Simulation summary

Experiment gives undoped Mg2SiO4 (forsterite, Pnma) a band gap of 7.8 eV. DFT (r2SCAN) gives a W-on-Si substitution (W_Si) in dimagnesium silicate (space group Cmc2_1) (1 out of 10) (remark: doubtful: the run may have ended in a false, metastable or unconverged electronic or spin state) a calculated largest E_g near the Fermi energy of 1.963 eV and a calculated gap between the highest occupied and lowest unoccupied levels of 0.809 eV.

r2SCAN0 predicts that a Bi-on-Sn substitution (Bi_Sn) in BaB2SnO6 (space group R-3) (1 out of 4) has a calculated largest E_g near the Fermi energy of 3.399 eV, a calculated gap between the highest occupied and lowest unoccupied levels of 2.041 eV, a total spin magnetic moment of the cell of 1 μ_B and a maximum site-projected spin moment of 0.206 μ_B.